First-principles data

## ordered In<sub>0.25</sub>Ga<sub>0.75</sub>As in Pmm2, #25, (010) plane strained biaxially by +1%, remaining dimensions unchanged
LDA results
E<sub>strained</sub> − E<sub>unstrained</sub>: 2.454 meV per atom
mean in-plane stress (negative in compression): 1.579 GPa

## wurtzite AlN in P6<sub>3</sub>mc, #186, uniaxial strain ∥ [0001]: +1%, transverse dimensions constant
revTPSS results
E<sub>strained</sub> − E<sub>unstrained</sub>: 1.107 meV per atom
uniaxial stress (+ tensile, − compressive): 3.598 GPa

## Pb2 Se2 Sn1 Te1 in P-3m1, #164, (10-10) in-plane biaxial strain of +1.5%
r2SCAN+SOC results
E<sub>strained</sub> − E<sub>unstrained</sub>: 3.281 meV per atom
mean in-plane stress (negative in compression): 1.142 GPa

## C1 Si7 in Pmm2, #25, uniaxial strain ∥ [100]: -1.6%
MEAM (force field) results
E<sub>strained</sub> − E<sub>unstrained</sub>: 2.305 meV per atom
uniaxial stress (+ tensile, − compressive): -2.606 GPa